Formula; Space group; Functional; Reflectivity at 450 nm [%]; Reflectivity at 550 nm [%]; Reflectivity at 633 nm [%]; Reflectivity at 650 nm [%]
Sr2Rh4Bi3; Cmce; DFT-r2SCAN; 42; 48; 53; 54
Ga6Hf5; No. 65; DFT-r2SCAN; 42; 45; 49; 49